{"formula": "GePbS4", "sg": "I-4", "xc": "PET-MAD-S 1.6 (machine-learned potential)", "elastic constant C44 [GPa]": 16.49, "VRH Poisson's ratio": 0.270, "polycrystalline longitudinal sound velocity [km/s]": 2.723, "transverse sound velocity vt of the polycrystalline aggregate [km/s]": 1.529, "Debye temperature from elastic constants [K]": 167.4}
{"formula": "CsOsF6", "sg": "R-3m", "xc": "DFT-PBEsol", "elastic constant C44 [GPa]": 3.11, "maximum site-projected spin moment [μB]": 1.587, "VRH Poisson's ratio": 0.311, "polycrystalline longitudinal sound velocity [km/s]": 2.045, "transverse sound velocity vt of the polycrystalline aggregate [km/s]": 1.071, "Debye temperature from elastic constants [K]": 134.1}
{"formula": "Ta5Mo2", "sg": "R-3m", "xc": "EAM (force field)", "elastic constant C44 [GPa]": 72.27, "VRH Poisson's ratio": 0.329, "polycrystalline longitudinal sound velocity [km/s]": 4.556, "transverse sound velocity vt of the polycrystalline aggregate [km/s]": 2.300, "Debye temperature from elastic constants [K]": 297.0}
{"formula": "Pd4CuSi3", "sg": "P4/mmm", "xc": "PET-MAD-S 1.6 (machine-learned potential)", "elastic constant C44 [GPa]": 25.36, "VRH Poisson's ratio": 0.430, "polycrystalline longitudinal sound velocity [km/s]": 4.654, "transverse sound velocity vt of the polycrystalline aggregate [km/s]": 1.629, "Debye temperature from elastic constants [K]": 230.5}
{"formula": "MgGa2Se4", "sg": "I-42m", "xc": "PET-OMat-S (machine-learned potential)", "elastic constant C44 [GPa]": 20.34, "VRH Poisson's ratio": 0.266}
{"formula": "Ta2W4Mo", "sg": "R-3m", "xc": "PET-OMat-S (machine-learned potential)", "elastic constant C44 [GPa]": 114.7, "VRH Poisson's ratio": 0.321, "polycrystalline longitudinal sound velocity [km/s]": 4.858, "transverse sound velocity vt of the polycrystalline aggregate [km/s]": 2.494, "Debye temperature from elastic constants [K]": 325.9}
{"formula": "CaPdAgSi2", "sg": "I-4m2", "xc": "PET-OMAD-S (machine-learned potential)", "elastic constant C44 [GPa]": 49.04, "VRH Poisson's ratio": 0.315, "polycrystalline longitudinal sound velocity [km/s]": 5.154, "transverse sound velocity vt of the polycrystalline aggregate [km/s]": 2.681, "Debye temperature from elastic constants [K]": 343.0}
{"formula": "CaAuZn2Sn", "sg": "I4mm", "xc": "SevenNet-l3i5 (machine-learned potential)", "elastic constant C44 [GPa]": 7.69, "VRH Poisson's ratio": 0.429, "polycrystalline longitudinal sound velocity [km/s]": 2.923, "transverse sound velocity vt of the polycrystalline aggregate [km/s]": 1.031, "Debye temperature from elastic constants [K]": 124.4}
{"formula": "Ti2Si2TeSe", "sg": "P4mm", "xc": "PET-MAD-S 1.6 (machine-learned potential)", "remark": "doubtful: it relaxed to a cell whose proportions differ from the given one's by over 8%", "elastic constant C44 [GPa]": 30.76, "VRH Poisson's ratio": 0.175, "polycrystalline longitudinal sound velocity [km/s]": 4.451, "transverse sound velocity vt of the polycrystalline aggregate [km/s]": 2.794, "Debye temperature from elastic constants [K]": 343.2}
{"formula": "NaAgPbCdCl6", "sg": "R3", "xc": "DFT-PBEsol", "elastic constant C44 [GPa]": 10.44, "highest Gamma-point phonon wavenumber of the calculated cell [1/cm]": 244.5, "E_mix (ref. Na2PbCdCl6 and Ag2PbCdCl6, both R3) [meV/atom]": 0.561, "VRH Poisson's ratio": 0.387, "polycrystalline longitudinal sound velocity [km/s]": 3.258, "transverse sound velocity vt of the polycrystalline aggregate [km/s]": 1.399}
{"formula": "Zn3Cd3Se2Te4", "sg": "P3m1", "xc": "DFT-PBEsol", "elastic constant C44 [GPa]": 14.14, "VRH Poisson's ratio": 0.341, "polycrystalline longitudinal sound velocity [km/s]": 3.458, "transverse sound velocity vt of the polycrystalline aggregate [km/s]": 1.698, "Debye temperature from elastic constants [K]": 184.7}
{"formula": "Cs2N3Br", "sg": "P4/mbm", "xc": "PET-OMat-S (machine-learned potential)", "elastic constant C44 [GPa]": 4.40, "VRH Poisson's ratio": 0.280, "polycrystalline longitudinal sound velocity [km/s]": 2.513, "transverse sound velocity vt of the polycrystalline aggregate [km/s]": 1.388, "Debye temperature from elastic constants [K]": 149.7}
{"formula": "Sn5SSe3Te", "sg": "R3m", "xc": "DFT-PBEsol", "elastic constant C44 [GPa]": 50.66, "VRH Poisson's ratio": 0.258, "polycrystalline longitudinal sound velocity [km/s]": 3.960, "transverse sound velocity vt of the polycrystalline aggregate [km/s]": 2.263, "Debye temperature from elastic constants [K]": 250.7}
{"formula": "YCo2Sn", "sg": "Fm-3m", "xc": "DFT-HSE06", "remark": "doubtful", "elastic constant C44 [GPa]": 56.52, "VRH Poisson's ratio": 0.269, "polycrystalline longitudinal sound velocity [km/s]": 4.595, "transverse sound velocity vt of the polycrystalline aggregate [km/s]": 2.584, "Debye temperature from elastic constants [K]": 325.0}
{"formula": "NiGeO3", "sg": "R3c", "xc": "rigid-ion Morse (force field)", "remark": "not the ground state", "elastic constant C44 [GPa]": 115.8, "VRH Poisson's ratio": 0.276, "polycrystalline longitudinal sound velocity [km/s]": 8.013, "transverse sound velocity vt of the polycrystalline aggregate [km/s]": 4.457, "Debye temperature from elastic constants [K]": 698.1}
{"formula": "CdZn4S3Te2", "sg": "R3m", "xc": "PET-OMAD-S (machine-learned potential)", "elastic constant C44 [GPa]": 16.28, "VRH Poisson's ratio": 0.336, "polycrystalline longitudinal sound velocity [km/s]": 4.146, "transverse sound velocity vt of the polycrystalline aggregate [km/s]": 2.062, "Debye temperature from elastic constants [K]": 239.8}
{"formula": "Au5In", "sg": "P-6m2", "xc": "PET-MAD-S 1.6 (machine-learned potential)", "elastic constant C44 [GPa]": 31.36, "VRH Poisson's ratio": 0.430, "polycrystalline longitudinal sound velocity [km/s]": 2.769, "transverse sound velocity vt of the polycrystalline aggregate [km/s]": 0.969, "Debye temperature from elastic constants [K]": 123.7}
{"formula": "MgSc2Zr", "sg": "P4/mmm", "xc": "PET-MAD-S 1.6 (machine-learned potential)", "elastic constant C44 [GPa]": 43.77, "VRH Poisson's ratio": 0.288, "polycrystalline longitudinal sound velocity [km/s]": 4.905, "transverse sound velocity vt of the polycrystalline aggregate [km/s]": 2.675, "Debye temperature from elastic constants [K]": 307.8}
{"formula": "ZnCd4In2S8", "sg": "I-4m2", "xc": "PET-OMAD-S (machine-learned potential)", "elastic constant C44 [GPa]": 28.27, "highest Gamma-point phonon wavenumber of the calculated cell [1/cm]": 323.8, "E_mix (ref. Zn5In2S8 and Cd5In2S8, both I-4m2) [meV/atom]": 3.993, "VRH Poisson's ratio": 0.320, "polycrystalline longitudinal sound velocity [km/s]": 3.934, "transverse sound velocity vt of the polycrystalline aggregate [km/s]": 2.025}
{"formula": "Mg5SSeTe3", "sg": "R3m", "xc": "MACE-MPA-0 (machine-learned potential)", "elastic constant C44 [GPa]": 11.55, "VRH Poisson's ratio": 0.350, "polycrystalline longitudinal sound velocity [km/s]": 4.338, "transverse sound velocity vt of the polycrystalline aggregate [km/s]": 2.086, "Debye temperature from elastic constants [K]": 223.3}
{"formula": "In5AsSb4", "sg": "I-4", "xc": "DFT-PBEsol", "elastic constant C44 [GPa]": 28.36, "VRH Poisson's ratio": 0.294, "Vickers hardness (empirical model) [GPa]": 3.250, "polycrystalline longitudinal sound velocity [km/s]": 3.604, "transverse sound velocity vt of the polycrystalline aggregate [km/s]": 1.947, "Debye temperature from elastic constants [K]": 201.3}
{"formula": "MgMnNi2C", "sg": "P4/mmm", "xc": "PET-OMat-S (machine-learned potential)", "remark": "not the ground state", "elastic constant C44 [GPa]": 79.29, "VRH Poisson's ratio": 0.259, "polycrystalline longitudinal sound velocity [km/s]": 6.651, "transverse sound velocity vt of the polycrystalline aggregate [km/s]": 3.791, "Debye temperature from elastic constants [K]": 560.7}
{"formula": "Al3AsSb2", "sg": "I-4m2", "xc": "PET-OMat-S+D3(BJ) (machine-learned potential)", "elastic constant C44 [GPa]": 41.52, "VRH Poisson's ratio": 0.275, "Vickers hardness (empirical model) [GPa]": 4.823, "polycrystalline longitudinal sound velocity [km/s]": 5.000, "transverse sound velocity vt of the polycrystalline aggregate [km/s]": 2.788, "Debye temperature from elastic constants [K]": 308.4}
{"formula": "Sn5SSe4", "sg": "I4/mmm", "xc": "DFT-PBEsol", "elastic constant C44 [GPa]": 16.67, "VRH Poisson's ratio": 0.275, "polycrystalline longitudinal sound velocity [km/s]": 4.007, "transverse sound velocity vt of the polycrystalline aggregate [km/s]": 2.234, "Debye temperature from elastic constants [K]": 250.8}